Calculated properties

CH3NCH2 adsorbed on Co/Si-terminated CoSi(100) / RPBE//rev-vdW-DF2 (remark: the same calculation in rev-vdW-DF2 missed its lab check on binding energies) / ΔG_ads (harmonic approximation, 200 °C, 10 Pa): 0.50 eV / ΔG_ads (harmonic approximation, 300 °C, 10 Pa): 0.78 eV / ΔG_ads (harmonic approximation, 400 °C, 10 Pa): 1.05 eV
SiCl(CH3)3* on W(110) / optB88-vdW//rev-vdW-DF2 (remark: the same calculation in rev-vdW-DF2 missed its lab check on binding energies) / ΔG_ads (harmonic approximation, 200 °C, 10 Pa): 0.44 eV / ΔG_ads (harmonic approximation, 300 °C, 10 Pa): 0.67 eV / ΔG_ads (harmonic approximation, 400 °C, 10 Pa): 0.90 eV
BHCl2* on Cu(111) / r²SCAN+rVV10//rev-vdW-DF2 (remark: the same calculation in rev-vdW-DF2 missed its lab check on binding energies) / ΔG_ads (harmonic approximation, 200 °C, 10 Pa): 0.15 eV / ΔG_ads (harmonic approximation, 300 °C, 10 Pa): 0.40 eV / ΔG_ads (harmonic approximation, 400 °C, 10 Pa): 0.65 eV
iPr-dad adsorbed on Ni-terminated δ-Ni2Si(100) (axes b < a < c), iPr-dad: 1,4-diisopropyl-1,4-diazabutadiene / rev-vdW-DF2 (remark: this method missed its lab check on binding energies) / ΔG_ads (harmonic approximation, 200 °C, 10 Pa): -1.11 eV / ΔG_ads (harmonic approximation, 300 °C, 10 Pa): -0.78 eV / ΔG_ads (harmonic approximation, 400 °C, 10 Pa): -0.46 eV
Al(CH3CH(CH2)CH3)2(EtCp) adsorbed on Al/Co-terminated CoAl(110) / optB88-vdW//rev-vdW-DF2 (remark: the same calculation in rev-vdW-DF2 missed its lab check on binding energies; the program warned about an electronic state) / ΔG_ads (harmonic approximation, 200 °C, 10 Pa): -1.37 eV / ΔG_ads (harmonic approximation, 300 °C, 10 Pa): -1.03 eV / ΔG_ads (harmonic approximation, 400 °C, 10 Pa): -0.69 eV
CH3CH2CH2CH3 on the mixed nickel/silicon-terminated NiSi (111) surface / optB88-vdW//rev-vdW-DF2 (remark: the same calculation in rev-vdW-DF2 missed its lab check on binding energies) / ΔG_ads (harmonic approximation, 200 °C, 10 Pa): 0.59 eV / ΔG_ads (harmonic approximation, 300 °C, 10 Pa): 0.81 eV / ΔG_ads (harmonic approximation, 400 °C, 10 Pa): 1.03 eV
Br atom adsorbed on the Si-terminated TaSi2(10-12) surface / optB88-vdW//rev-vdW-DF2 (remark: the same calculation in rev-vdW-DF2 missed its lab check on binding energies) / ΔG_ads (harmonic approximation, 200 °C, 10 Pa): -2.11 eV / ΔG_ads (harmonic approximation, 300 °C, 10 Pa): -1.91 eV / ΔG_ads (harmonic approximation, 400 °C, 10 Pa): -1.70 eV
Al(C2H5)2(MeCp) adsorbed on Al/Sc-terminated Al3Sc(111) / r²SCAN+rVV10//rev-vdW-DF2 (remark: the same calculation in rev-vdW-DF2 missed its lab check on binding energies) / ΔG_ads (harmonic approximation, 200 °C, 10 Pa): -0.21 eV / ΔG_ads (harmonic approximation, 300 °C, 10 Pa): 0.09 eV / ΔG_ads (harmonic approximation, 400 °C, 10 Pa): 0.39 eV
SiFI3 adsorbed on Si-terminated Mo3Si(110) / RPBE//rev-vdW-DF2 (remark: the same calculation in rev-vdW-DF2 missed its lab check on binding energies; some starts fell apart, so it may be short-lived) / ΔG_ads (harmonic approximation, 200 °C, 10 Pa): 0.58 eV / ΔG_ads (harmonic approximation, 300 °C, 10 Pa): 0.85 eV / ΔG_ads (harmonic approximation, 400 °C, 10 Pa): 1.11 eV
Al(CH3CH(CH2)CH3)Cl2 adsorbed on Al/Ir-terminated IrAl(110) / RPBE//rev-vdW-DF2 (remark: the same calculation in rev-vdW-DF2 missed its lab check on binding energies) / ΔG_ads (harmonic approximation, 200 °C, 10 Pa): 0.64 eV / ΔG_ads (harmonic approximation, 300 °C, 10 Pa): 0.92 eV / ΔG_ads (harmonic approximation, 400 °C, 10 Pa): 1.21 eV
H2O* on Mo(110) / r²SCAN+rVV10//rev-vdW-DF2 (remark: the same calculation in rev-vdW-DF2 missed its lab check on binding energies) / ΔG_ads (harmonic approximation, 200 °C, 10 Pa): 0.27 eV / ΔG_ads (harmonic approximation, 300 °C, 10 Pa): 0.48 eV / ΔG_ads (harmonic approximation, 400 °C, 10 Pa): 0.69 eV
NH3 adsorbed on Si-terminated PtSi(011) (axes b < a < c) / RPBE//rev-vdW-DF2 (remark: the same calculation in rev-vdW-DF2 missed its lab check on binding energies) / ΔG_ads (harmonic approximation, 200 °C, 10 Pa): 0.40 eV / ΔG_ads (harmonic approximation, 300 °C, 10 Pa): 0.62 eV / ΔG_ads (harmonic approximation, 400 °C, 10 Pa): 0.85 eV
SiI3OC(CH3)(CHC(CH3)(O)) adsorbed at the Si-terminated (111) face of NiSi2 / rev-vdW-DF2 (remark: this method missed its lab check on binding energies; a lower, chelated state may have been missed) / ΔG_ads (harmonic approximation, 200 °C, 10 Pa): -0.36 eV / ΔG_ads (harmonic approximation, 300 °C, 10 Pa): -0.03 eV / ΔG_ads (harmonic approximation, 400 °C, 10 Pa): 0.29 eV
C2H2 adsorbed on Si-terminated Mo5Si3(110) / optB88-vdW//rev-vdW-DF2 (remark: the same calculation in rev-vdW-DF2 missed its lab check on binding energies) / ΔG_ads (harmonic approximation, 200 °C, 10 Pa): -1.35 eV / ΔG_ads (harmonic approximation, 300 °C, 10 Pa): -1.08 eV / ΔG_ads (harmonic approximation, 400 °C, 10 Pa): -0.82 eV
Co(tmeda)Cl2 adsorbed on Co(0001), tmeda: tetramethylethylenediamine / r²SCAN+rVV10//rev-vdW-DF2 (remark: the same calculation in rev-vdW-DF2 missed its lab check on binding energies; a bond is so stretched that an adsorbate may be little more than its pieces; some starts fell apart, so it may be short-lived) / ΔG_ads (harmonic approximation, 200 °C, 10 Pa): -1.78 eV / ΔG_ads (harmonic approximation, 300 °C, 10 Pa): -1.48 eV / ΔG_ads (harmonic approximation, 400 °C, 10 Pa): -1.17 eV
AlH2(acac) adsorbed on Al/Ni-terminated NiAl(110), acac: acetylacetonate / RPBE//rev-vdW-DF2 (remark: the same calculation in rev-vdW-DF2 missed its lab check on binding energies) / ΔG_ads (harmonic approximation, 200 °C, 10 Pa): 0.33 eV / ΔG_ads (harmonic approximation, 300 °C, 10 Pa): 0.61 eV / ΔG_ads (harmonic approximation, 400 °C, 10 Pa): 0.89 eV
Si-terminated C49-TiSi2(021) slab (cell edges a < c < b) with adsorbed SiCl3CH3 / optB88-vdW//rev-vdW-DF2 (remark: the same calculation in rev-vdW-DF2 missed its lab check on binding energies) / ΔG_ads (harmonic approximation, 200 °C, 10 Pa): 0.71 eV / ΔG_ads (harmonic approximation, 300 °C, 10 Pa): 0.95 eV / ΔG_ads (harmonic approximation, 400 °C, 10 Pa): 1.18 eV
HN(CH3)2 adsorbed on Ir(111) / RPBE//rev-vdW-DF2 (remark: the same calculation in rev-vdW-DF2 missed its lab check on binding energies) / ΔG_ads (harmonic approximation, 200 °C, 10 Pa): 0.80 eV / ΔG_ads (harmonic approximation, 300 °C, 10 Pa): 1.07 eV / ΔG_ads (harmonic approximation, 400 °C, 10 Pa): 1.33 eV
CH3CCH on the mixed nitrogen/titanium-terminated TiN (100) surface / r²SCAN+rVV10//rev-vdW-DF2 (remark: the same calculation in rev-vdW-DF2 missed its lab check on binding energies) / ΔG_ads (harmonic approximation, 200 °C, 10 Pa): 0.53 eV / ΔG_ads (harmonic approximation, 300 °C, 10 Pa): 0.79 eV / ΔG_ads (harmonic approximation, 400 °C, 10 Pa): 1.05 eV
CH3CCH adsorbed on Co/Si-terminated CoSi2(110) / RPBE//rev-vdW-DF2 (remark: the same calculation in rev-vdW-DF2 missed its lab check on binding energies) / ΔG_ads (harmonic approximation, 200 °C, 10 Pa): -0.32 eV / ΔG_ads (harmonic approximation, 300 °C, 10 Pa): -0.05 eV / ΔG_ads (harmonic approximation, 400 °C, 10 Pa): 0.23 eV
CH4 adsorbed on Si-terminated hexagonal MoSi2(10-11) / r²SCAN+rVV10//rev-vdW-DF2 (remark: the same calculation in rev-vdW-DF2 missed its lab check on binding energies) / ΔG_ads (harmonic approximation, 200 °C, 10 Pa): 0.65 eV / ΔG_ads (harmonic approximation, 300 °C, 10 Pa): 0.80 eV / ΔG_ads (harmonic approximation, 400 °C, 10 Pa): 0.95 eV
Al(N(CH3)2)2Cp adsorbed on Al-terminated Al3Ta(110) / r²SCAN+rVV10//rev-vdW-DF2 (remark: the same calculation in rev-vdW-DF2 missed its lab check on binding energies) / ΔG_ads (harmonic approximation, 200 °C, 10 Pa): -1.52 eV / ΔG_ads (harmonic approximation, 300 °C, 10 Pa): -1.17 eV / ΔG_ads (harmonic approximation, 400 °C, 10 Pa): -0.83 eV
AlH2(N(CH3)2) adsorbed at the Al-terminated (100) face of RuAl / r²SCAN+rVV10//rev-vdW-DF2 (remark: the same calculation in rev-vdW-DF2 missed its lab check on binding energies) / ΔG_ads (harmonic approximation, 200 °C, 10 Pa): -1.53 eV / ΔG_ads (harmonic approximation, 300 °C, 10 Pa): -1.25 eV / ΔG_ads (harmonic approximation, 400 °C, 10 Pa): -0.96 eV
SiCl2 adsorbed on Si-terminated MnP-type RhSi(011) (axes b < a < c) / r²SCAN+rVV10//rev-vdW-DF2 (remark: the same calculation in rev-vdW-DF2 missed its lab check on binding energies) / ΔG_ads (harmonic approximation, 200 °C, 10 Pa): -1.79 eV / ΔG_ads (harmonic approximation, 300 °C, 10 Pa): -1.53 eV / ΔG_ads (harmonic approximation, 400 °C, 10 Pa): -1.28 eV
Rh(acac)(CO)2 adsorbed on Al/Rh-terminated RhAl(110), acac: acetylacetonate / rev-vdW-DF2 (remark: this method missed its lab check on binding energies) / ΔG_ads (harmonic approximation, 200 °C, 10 Pa): -1.22 eV / ΔG_ads (harmonic approximation, 300 °C, 10 Pa): -0.89 eV / ΔG_ads (harmonic approximation, 400 °C, 10 Pa): -0.57 eV
Si2H6 adsorbed on the Si-terminated NbSi2(10-12) surface / r²SCAN+rVV10//rev-vdW-DF2 (remark: the same calculation in rev-vdW-DF2 missed its lab check on binding energies; some starts fell apart, so it may be short-lived) / ΔG_ads (harmonic approximation, 200 °C, 10 Pa): 0.20 eV / ΔG_ads (harmonic approximation, 300 °C, 10 Pa): 0.45 eV / ΔG_ads (harmonic approximation, 400 °C, 10 Pa): 0.70 eV
AlHF2 adsorbed on Al-terminated Al3Ti(110) / RPBE//rev-vdW-DF2 (remark: the same calculation in rev-vdW-DF2 missed its lab check on binding energies) / ΔG_ads (harmonic approximation, 200 °C, 10 Pa): -0.02 eV / ΔG_ads (harmonic approximation, 300 °C, 10 Pa): 0.24 eV / ΔG_ads (harmonic approximation, 400 °C, 10 Pa): 0.49 eV
TiI3/γ-TiAl(110) (Al-terminated) / r²SCAN+rVV10//rev-vdW-DF2 (remark: the same calculation in rev-vdW-DF2 missed its lab check on binding energies; the slab's lower magnetic state isn't used) / ΔG_ads (harmonic approximation, 200 °C, 10 Pa): -1.57 eV / ΔG_ads (harmonic approximation, 300 °C, 10 Pa): -1.29 eV / ΔG_ads (harmonic approximation, 400 °C, 10 Pa): -1.01 eV
dmbd adsorbed on Ru(10-15), dmbd: 2,3-dimethylbutadiene / optB88-vdW//rev-vdW-DF2 (remark: the same calculation in rev-vdW-DF2 missed its lab check on binding energies) / ΔG_ads (harmonic approximation, 200 °C, 10 Pa): -1.76 eV / ΔG_ads (harmonic approximation, 300 °C, 10 Pa): -1.48 eV / ΔG_ads (harmonic approximation, 400 °C, 10 Pa): -1.20 eV
CpH adsorbed on Si-terminated TiSi(210) (axes b < c < a) / rev-vdW-DF2 (remark: this method missed its lab check on binding energies) / ΔG_ads (harmonic approximation, 200 °C, 10 Pa): 0.37 eV / ΔG_ads (harmonic approximation, 300 °C, 10 Pa): 0.64 eV / ΔG_ads (harmonic approximation, 400 °C, 10 Pa): 0.91 eV
O2* on Rh(211) / r²SCAN+rVV10//rev-vdW-DF2 (remark: the same calculation in rev-vdW-DF2 missed its lab check on binding energies; some starts fell apart, so it may be short-lived; the slab's lower magnetic state isn't used) / ΔG_ads (harmonic approximation, 200 °C, 10 Pa): -0.94 eV / ΔG_ads (harmonic approximation, 300 °C, 10 Pa): -0.70 eV / ΔG_ads (harmonic approximation, 400 °C, 10 Pa): -0.45 eV